We ran PBEsol on rhombohedral B5Bi2As2Sb (R3m) and found that its directionally averaged hole effective mass (harmonic mean) is 0.185 m0, its Voigt–Reuss–Hill shear modulus is 84.26 GPa, its VRH Young's modulus is 199.1 GPa, its elastic constant C11 is 222.8 GPa and its elastic constant C12 is 47.83 GPa. When orthorhombic Ba2CaS3 (Immm) is calculated with v2-sregTM, the directionally averaged hole effective mass (harmonic mean) is 0.622 m0. We ran r2SCAN+D4 on rhombohedral Zn2AlIn3O8 (R-3m) (remark: doubtful) and found that its directionally averaged hole effective mass (harmonic mean) is 1.446 m0. We ran r2SCAN on triclinic GaPOSe3 (P1) (remark: doubtful) and found that its directionally averaged hole effective mass (harmonic mean) is 1.190 m0.